Computed values

Formula; Symmetry; Case; Theory; Remark; Result
C2H5F6N2Bi; P21/c; in the C2H5F6N2Sb lattice; HSE06+D3; -; electron effective mass 1.95 m_e
In2AsP; Imm2; -; DFT-PBEsol; -; theoretical band gap 0.0 eV
Al4Fe3; I4/mmm; -; SOGGA; -; volume 12 Å³/atom
PtIrMnTi; Pmmm; -; DFT-PBEsol; -; "Young's modulus (Hill average) 311.3 GPa; Poisson's ratio (Hill average) 0.264; longitudinal speed of sound in a polycrystal 5.108 km/s; transverse speed of sound in a polycrystal 2.894 km/s; elastic Debye temperature 399.1 K"
CS14; R-3m; P = 2 GPa; TM; -; hole mass (harmonic mean over directions) 2.590 m_e
NiOsZr6; I4/mmm; -; optPBE-vdW; -; density of states within about 0.2 eV of the Fermi level 1.000 states/eV per atom
Rh13Cr3; Amm2; P = 16 GPa; DFT-PBEsol; doubtful; magnetic moment 0.0 μB/atom
Au4Sc3; I4/mmm; -; MACE-MPA-0 (machine-learned potential); -; lowest optical phonon at the zone centre (negative if imaginary) 50.02 cm⁻¹
AlYCO; R-3m; uniaxial strain ε = -1.6% along [11-20]; vdW-DF-C09; -; hole mass (harmonic mean over directions) 0.422 m_e
MoSeTe; C2/m; -; rVV10; -; elastic Debye temperature 185.6 K
Be2Cd3SSe4; R3m; -; DFT-PBEsol; -; electron effective mass 0.13 m_e
Al2Cu2IrRu; Fmm2; -; DFT (LDA); -; volume 13 Å³/atom
VO; P-62m; -; LAK; -; theoretical band gap 0.0 eV
PbSnPd4YMg; C2/m; P = 20 GPa; DFT-PBEsol; -; volume 16 Å³/atom
Co8Mn4VTa3; Pm-3m; +0.5% (111) biaxial strain; DFT-r2SCAN; -; "density of states within about 0.4 eV of the Fermi level 0.465 states/eV per atom; spin polarisation near the Fermi level 72.62 %; largest spin moment on one atom 3.572 μB"
GaCuPdLa; R3m; -; WC; doubtful: it includes the strain energy of another functional's geometry; formation energy -0.5 eV/atom
AuSc2S; Cmcm; -; PET-OMat-S (machine-learned potential); -; bulk modulus 95 GPa
Hf3Si4C2Ge5; R3m; -; DFT (LDA); -; volume 18 Å³/atom
AlCd2AgSe4; Cm; uniaxial strain ε = -3% along [100]; DFT-PBEsol; -; volume 26 Å³/atom
Mo2W6V3; C2/m; -; DFT-HSE06; -; density of states within about 0.4 eV of the Fermi level 0.392 states/eV per atom
Hg3ZnSTe3; R3m; -; GW (G0W0@r²SCAN); -; theoretical band gap 0.3 eV
As4Se2S3; C2/c; -; r²SCAN+D3(BJ); doubtful; hole mass (harmonic mean over directions) 0.656 m_e
ZnCdMgS3; P63mc; -; MACE-MPA-0 (machine-learned potential); -; "shear modulus (Hill average) 19.46 GPa; Young's modulus (Hill average) 52.35 GPa; elastic constant C11 83.60 GPa; elastic constant C12 45.68 GPa; elastic constant C13 37.22 GPa; elastic constant C33 101.4 GPa"
Fe2NbTi3; P4/mmm; -; DFT-PBEsol; without LO-TO splitting; highest zone-center phonon 346 cm-1